Simulation summary

Crystal & Space group & experiment & Functional & Remark & Result \\
\hline
rhombohedral Cs3Rb3MnCl8 & R-3m & - & r2SCAN+U+rVV10 & - & electron effective mass for density of states calculations 0.33 m_0; CB effective density of states at 300 K 4.7e+18 per cm³; splitting between the lowest CB and the next like-spin CB 1.35 eV; separation between the spin-up and spin-down conduction band minima 0.18 eV; m*_DOS,h 17 m_0; hole effective density of states (Nv) at 300 K 1.7e+21 per cm³ \\
tetragonal Y4ZrSb5 & I4/m & - & r2SCAN+rVV10 & - & Im ε_inter at ħω = 3 eV 12; Im ε_inter at ħω = 5 eV 9.9 \\
RhPtBi2 & Pm & - & r2SCAN meta-GGA & - & intraband plasma frequency 5.42 eV; RMS Fermi velocity 7.25 ×10⁵ m/s; ρ0λ product 12.6 ×10⁻¹⁶ Ω m²; smallest intraband plasma frequency 4.77 eV; highest plasma frequency ωp in any direction 6.27 eV; ρ0λ along the best axis 9.71 ×10⁻¹⁶ Ω m² \\
rhombohedral CdMn3I8 & R-3m & - & r2SCAN+U+rVV10 & - & magnitude of the Mn spin magnetic moment with spin-orbit coupling 4.63 Bohr magnetons \\
orthorhombic Ba4In3Ge & Pmm2 & - & r2SCAN meta-GGA & - & second-order elastic constant C44 12.1 GPa; second-order elastic constant C55 14.4 GPa; second-order elastic constant C66 23.3 GPa \\
Ti9W4Co & P63/mmc & - & r2SCAN meta-GGA & - & N(EF) with SOC 1.02 per eV per atom; atomization energy per atom with SOC 5.50 eV/atom \\
orthorhombic Y2Ru3 & Cmce & - & r2SCAN meta-GGA & - & ρλ along the worst axis 94.6 ×10⁻¹⁶ Ω m² \\
orthorhombic Cu3CoO6 & Cmmm & - & r2SCAN+U & - & spontaneous magnetization 0.14 T; spin polarization at EF 25 % \\
hexagonal Ba3Sr3InGa2 & P-62m & - & r2SCAN meta-GGA & - & formation energy from the elements -0.34 eV/atom \\
rhombohedral Cs3Ag3Bi2 & R-3m & - & r2SCAN+rVV10 & - & electron effective mass m* 0.37 m_0 \\
monoclinic Rb2BiCu3F12 & C2/m & - & r2SCAN+U & - & electric field gradient Vzz at Rb -2.77 ×10²¹ V/m²; quadrupole asymmetry parameter for rubidium 0.58; magnitude of the Rb quadrupole coupling constant 8.95 MHz; position of the highest-frequency peak in the rubidium NQR spectrum 4.72 MHz; electric field gradient Vzz at Bi -5.15 ×10²¹ V/m²; quadrupole asymmetry parameter for bismuth 0.52 \\
tetragonal NdPaN2Se & I4mm & - & r2SCAN shifted to the HSE06 gap & - & index of refraction at 589 nm for light polarized perpendicular to the c-axis 3.23; refractive index for 589 nm light polarised parallel to the c-axis 2.94 \\
tetragonal Cr3NiRh12 & P4/mmm & - & r2SCAN meta-GGA & metallic, and in good metals electrons carry most of the heat & ratio of bulk modulus to shear modulus 1.68; longitudinal speed of sound 6.21 km/s; transverse speed of sound 3.58 km/s; average acoustic velocity 3.97 km/s; Debye temperature TD 497 K; minimum lattice contribution to the thermal conductivity 1.3 W m⁻¹ K⁻¹ \\
CrPaTe4 & C2/m & - & r2SCAN+rVV10 & - & in-plane electron effective mass 9.2 m_0; electron effective mass for density of states calculations 14 m_0; CB effective density of states at 300 K 1.3e+21 per cm³; splitting between the lowest CB and the next like-spin CB 0.00 eV; mh 1.2 m_0; effective hole mass in the layer plane 1.5 m_0 \\
orthorhombic ScZnGa4 & Immm & - & r2SCAN meta-GGA & - & average net Bader charge per Sc atom 1.43 e; average net Bader charge per Zn atom -0.03 e; average net Bader charge per Ga atom -0.35 e \\
OsOF4 & P212121 & - & r2SCAN+rVV10 & - & mean Os Bader volume 10.3 Å3; mean O Bader volume 14.4 Å3; mean F Bader volume 13.7 Å3 \\
SrRuO3 & C2/m & SrRuO3 (Pnma): band gap = 0 eV (a metal, no gap) & r2SCAN + spin-orbit coupling & - & Eg (r2SCAN+SOC) 0.75 eV \\
Ca2LaPd9 & R-3m & - & r2SCAN meta-GGA & - & ρλ along the worst axis 29.9 ×10⁻¹⁶ Ω m² \\
orthorhombic Y2Pt2Zn & Immm & - & r2SCAN meta-GGA & - & minimum platinum–zinc bond distance d_min 2.63 angstrom; minimum yttrium–platinum bond distance d_min 2.91 angstrom \\
monoclinic C7H5Cl3O & P2_1/c & - & r2SCAN+rVV10 & - & volume 12.4 A^3/atom \\
monoclinic RbZnIBr2 & P2_1/m & - & r2SCAN+rVV10 & - & formation energy relative to the convex hull 43 meV atom⁻¹; E_coh 2.68 eV/atom; crystal density 3.97 g/cm³; ΔEf with SOC -1.290 eV/atom \\
tetragonal Sr2Ni4SbAs3 & P-4m2 & - & r2SCAN meta-GGA & - & ρλ along the worst axis 33.3 ×10⁻¹⁶ Ω m² \\
monoclinic RaCl4 & C2/m & - & r2SCAN+rVV10 shifted to the HSE06 gap & - & calculated energy difference ΔE (absorption onset minus band gap) 0.09 eV; photon energy at which the direct absorption coefficient reaches 10 μm⁻¹ 3.93 eV; α_dir(589 nm) 0.00 per μm; photovoltaic efficiency limit of a 0.5 μm film from direct optical transitions 0.1 % \\
monoclinic Y2ScIn3Se6 & C2/m & - & r2SCAN+rVV10 & - & formation energy relative to the convex hull 39 meV atom⁻¹; E_coh 4.54 eV/atom; crystal density 5.33 g/cm³ \\
tetragonal Hf4PdZn3 & P4/mmm & - & r2SCAN meta-GGA & - & 5d-projected local density of states at the Fermi level per eV per hafnium atom 0.75; 4d-projected local density of states at the Fermi level per eV per palladium atom 0.38; 3d-projected local density of states at the Fermi level per eV per zinc atom 0.010 \\
orthorhombic CoNiPt & Imm2 & - & r2SCAN meta-GGA & - & volume 12.4 A^3/atom \\
tetragonal Y2NbIr4Ge3 & P-4m2 & - & r2SCAN meta-GGA & - & 4d-projected local density of states at the Fermi level per eV per yttrium atom 0.60; 4d-projected local density of states at the Fermi level per eV per niobium atom 1.35; 5d-projected local density of states at the Fermi level per eV per iridium atom 0.38; 4s-projected local density of states at the Fermi level per eV per germanium atom 0.048; 4p-projected local density of states at the Fermi level per eV per germanium atom 0.28 \\
Nb2Co3Ni3 & Pmmm & - & r2SCAN meta-GGA & - & magnetic moment 0.09 μB per atom \\
KCoInCl6 & C2 & - & r2SCAN+U+rVV10 & - & formation energy relative to the convex hull 8 meV atom⁻¹; crystal density 2.92 g/cm³ \\
rhombohedral BiFe2ScO6 & R3 & - & r2SCAN+U & - & magnitude of the Fe spin magnetic moment with spin-orbit coupling 3.90 Bohr magnetons \\
tetragonal Fe2CoRh9 & P4/mmm & - & r2SCAN meta-GGA & - & DOS at the Fermi level 0.82 per eV per atom \\
trigonal SrV2F6 & P-31m & - & GW (G₀W₀@r2SCAN) & - & calculated lowest direct bandgap 4.75 eV; calculated band gap with SOC 4.71 eV; quasi-particle pole strength at the valence band top 0.77; quasiparticle weight at the conduction band minimum 0.87 \\